Simulation summary

| crystal | space group | case | method | remark | result | lab value |
|---|---|---|---|---|---|---|
| monoclinic tin | C2/m, No. 12 | - | r2SCAN | without LO-TO splitting | highest zone-center phonon 201 cm-1 | Sn (β-Sn, I41/amd): highest zone-centre phonon = 132.5 cm⁻¹ (Γ5 mode, neutron scattering) |
| trigonal Au1 In1 Ni1 Sn1 | P3m1, No. 156 | - | PBEsol | - | resistivity times mean free path, ρλ (mean over directions) 9.121 10⁻¹⁶ Ω m²; resistivity times mean free path, ρλ (in the basal plane) 7.602 10⁻¹⁶ Ω m²; resistivity times mean free path, ρλ (along c) 15.19 10⁻¹⁶ Ω m²; Poisson's ratio (Hill average) 0.352; longitudinal speed of sound in a polycrystal 3.852 km/s; transverse speed of sound in a polycrystal 1.841 km/s | - |
| PtZn3 | P63/mmc | - | PET-MAD-S 1.6 (machine-learned potential) | - | formation energy -0.41 eV/atom | - |
| monoclinic Ba2 Ca1 Nb1 O6 | C2/m, No. 12 | -4.5% uniaxial strain along [100] | PET-MAD-S 1.6 (machine-learned potential) | without LO-TO splitting | highest zone-center phonon 767 cm-1 | - |
| tetragonal Al2 Ti1 V1 | P4/mmm, No. 123 | - | r2SCAN | - | formation energy -0.36 eV/atom | - |
| tetragonal diplatinum silicide | - | -2.4% biaxial strain in the (100) plane | HSE12 | - | calculated band gap 0.00 eV | - |
| tetragonal C4 Hf1 V1 W2 | P4/mmm, No. 123 | on the lattice of HfTa2VC4 | PBEsol+DMFT | - | calculated band gap 0.00 eV | - |
| trigonal Pb2 S1 Sn1 Te2 | P-3m1, No. 164 | - | PBEsol | - | hole mass (harmonic mean over directions) 0.095 m_e | - |